LAK on r2SCAN geometries run on amorphous Ga-Zn oxide (Ga:Zn = 1:2), Zn atom (bonded to 4 O at 1.91 to 2.16 Å), defect-free, quenched sample 4 (remark: such values missed their lab check; a learned potential made the glass) finished: ⁶⁷Zn NQCC (C_Q) = -25.2 MHz
r2SCAN+rVV10 on rev-vdW-DF2 geometries run on bare TiN(100) surface, ordered monolayer of the phosphonic acid C11H25O4P (R-PO(OH)2 → RPO3H* + ½ H2, R = 11-hydroxyundecyl), molecules packed at 3.74 per nm², 1 to a cell (remark: not checked against measurements) finished: SAM formation energy per molecule vs the unfunctionalized surface and gas-phase precursor (negative if exothermic) = -4.36 eV, work function of the bare surface = 2.80 eV
LAK on r2SCAN geometries run on heavily selenium-doped BAs (F-43m, 2.3×10²¹ dopant atoms/cm³ on 6.25% of the arsenic sites), periodic charge-neutral doping, pristine r2SCAN lattice constants, SOC not included (remark: not checked against measurements) finished: electron Fermi energy referenced to the conduction band edge = 0.409 eV
r2SCAN+rVV10 run on initially bare α-MoO3(010), after adsorbing 5.4 HF per nm², 1.29 nm² cell (remark: a rebuilt layer, which a real surface needn't reach; the slab may be too thin) finished: mean Bader charge of surface Mo bonded to 1 added F, after modification = 2.83 e, mean d(Mo–O) of intact back bonds, pre-modification, surface Mo receiving 1 added F = 1.956 Å, mean Mo–O back-bond length after modification, intact back bonds of surface Mo bonded to 1 added F = 1.944 Å
hybrid DFT (HSE06) run on Ge (germanium), manganese substitutional (MnGe), at the measured lattice, charge -2, spin 5/2, about Td symmetry, nucleus: Ge with 4 Ge at 2.44 to 2.45 Å, 8.0 Å from the atom with the most spin, mean of 12 alike (remark: the isotropic part lacks core polarization) finished: smallest-magnitude principal value of the ⁷³Ge hyperfine tensor = -0.58 MHz, ⁷³Ge principal hyperfine coupling constant of intermediate magnitude = -0.58 MHz, principal ⁷³Ge HFCC of greatest magnitude = -0.66 MHz
LAK on r2SCAN geometries run on indium gallium oxide (amorphous, 1 In per 2 Ga), H atom (neighbours Ga at 1.52 Å (which has 3 O); nearest O at 2.22 and 2.63 Å) at an O vacancy holding one H (charge -1; as H on metal; the missing O was bonded to 2 In and 2 Ga; nearest metals In at 1.8 Å, Ga at 2.0 Å, In at 2.1 Å, Ga at 2.5 Å and Ga at 3.7 Å) (remark: such values missed their lab check, which had only other elements; a learned potential made the glass; metals trap two of the electrons, and in HSE06 such forms are almost never as stable as charge +1) finished: ²H C_Q = 0.094 MHz, electric field gradient asymmetry parameter = 0.04
r2SCAN+rVV10 run on polar Pca2₁ HfO2 containing Y on 6.25% of cation sites together with compensating O-site vacancies on 1.56% of O sites, (111) thin film, in-plane biaxial strain 0%, one Hf30Y2O63 quasirandom supercell, homogeneous ferroelectric switching along the Pbcm path in which O²⁻ penetrates the cation planes finished: mean displacement of the anion sublattice relative to the cation sublattice = 0.705 Å, effective charge per anion over the polarisation reversal path = -2.03 e
r2SCAN+rVV10 run on hydroxylated h-La2O3(0001) with 10.0 OH/nm², reaction OH* + NH3 → NH2* + H2O (surface group's replacement), 1.20 nm² supercell (remark: the saddle covers only a later part of the step) finished: TS bond length of the longer of the two La–O bonds that are cleaved = 2.64 Å, lower bound on the magnitude of the imaginary frequency at the transition state = 85 1/cm
ωB97M-V/SMD//B3LYP-D4 with no outer waters run on [Fe(C2H7NO)(OH)(H2O)2]⁺ in aqueous solution, distorted trigonal bipyramidal, quintet, ligand bound by 1 alcohol OH and 1 amine N, protonated at coordinated alcohol O; ligand, in any protonation state: ethanolamine finished: Fe–N(amine) Wiberg bond index = 0.22, Wiberg bond order from iron to the ligand's alcohol OH = 0.12, Wiberg bond index (WBI) between Fe and the hydroxo ligand = 0.42, minimum iron–water Wiberg bond index = 0.14, maximum Fe–OH₂ Wiberg bond index = 0.17
hybrid DFT (HSE06) run on α-aluminum(III) oxide (space group R-3c), palladium substitutional on aluminum (PdAl), charge -2, spin 1/2, about C1 symmetry, nucleus: Pd with 6 O at 2.07 to 2.43 Å, part of the defect and with the most spin (remark: transition-metal guests' couplings missed their lab check; the orbital term is left out, and may be large) finished: ¹⁰⁵Pd hyperfine tensor eigenvalue of smallest absolute value = 16.4 MHz, Pd-105 hyperfine principal value with the intermediate modulus = 125 MHz, largest-magnitude eigenvalue of the ¹⁰⁵Pd hyperfine tensor A = 174 MHz, core-polarization contribution to the ¹⁰⁵Pd Fermi-contact hyperfine term = 26.5 MHz
PBEsol on HSE06 geometries run on ZnO (zinc monoxide), indium substitutional on zinc adjacent to a silver substitutional on zinc (InZn–AgZn), charge +1, spin 1/2, about C1 symmetry, nucleus: Ag with 4 O at 2.06 to 2.38 Å, part of the defect and with the most spin finished: net spin within the atom's Voronoi cell = 0.332 electrons
RPBE//rev-vdW-DF2 run on SiH3Cl* → SiH3* + Cl* on the Ni-terminated (100) surface of δ-Ni2Si (b < a < c setting) with 2.9 CH2CHCH2/nm² preadsorbed, supercell area of 1.05 nm² (remark: the layer rearranges into a higher form than its reference, and a lower one may exist; the barrier may be too high, as the path starts above the reactants' lowest state; the barrier may be too low, as DFT didn't follow the whole path) finished: reaction barrier measured from the adsorbed reactant = 1.18 eV, reverse activation energy relative to the separately adsorbed products = 1.21 eV
DFT (r2SCAN) run on fluorinated m-HfO2(001) (7.6 bridging F nm⁻²), recoil ejection of O from the surface, recoil of an O lying 0.21 Å below the topmost atom (2 O-Hf bonds to the surface) at 25° to the outward normal, random open azimuth, 1.06 nm² supercell at 0 K finished: mean O–Hf anchoring bond length, pre-kick = 1.94 Å, Bader effective charge of the struck oxygen atom before momentum transfer = -1.17 e, mean partial charge from Bader analysis on the hafnium attached to it before momentum transfer = 2.65 e
DFT (r2SCAN) run on amorphous mixed oxide of indium, gallium and zinc in the atomic proportions 2:1:3, O atom (bonded to 3 In; to 3 In and 1 Zn without the defect; 2.93 Å from the defect) at an O vacancy with one H 3.7 Å away (charge +1; as H on metal; the missing O was bonded to 3 In and 2 Zn; the metals nearest to the vacant site are Zn at 2.2 Å, In at 2.2 Å, In at 2.3 Å, In at 2.5 Å and Zn at 2.5 Å) (remark: such values missed their lab check; a learned potential made the glass) finished: nuclear quadrupole coupling constant C_Q of ¹⁷O = 5.02 MHz, electric field gradient asymmetry parameter = 0.56
HSE06 on r2SCAN geometries run on indium zinc oxide (amorphous, 2 In per 1 Zn), O atom (bonded to 4 In; 3.68 Å from the defect) at an O vacancy with one H 4.4 Å away (charge -1; as H on metal; the missing O was bonded to 2 In and 2 Zn; the metals nearest to the vacant site are In at 1.8 Å, In at 2.0 Å, Zn at 2.2 Å, Zn at 3.2 Å and In at 3.5 Å) (remark: such values missed their lab check; a learned potential made the glass; the structure isn't a minimum in HSE06; it may ionize in a larger cell; metals trap two of the electrons, and in HSE06 such forms are almost never as stable as charge +1) finished: nuclear quadrupole coupling constant C_Q of ¹⁷O = 1.92 MHz
DFT (r2SCAN) run on ScN (scandium(III) nitride) (space group Fm-3m), tensile loading in the [110] direction, uniaxial stress state (remark: on a k-mesh that may miss the band edges) finished: calculated bandgap under a tensile strain of 0% = 0.33 eV, calculated bandgap under a tensile strain of 1% = 0.30 eV, calculated bandgap under a tensile strain of 2.5% = 0.25 eV, calculated bandgap under a tensile strain of 5% = 0.18 eV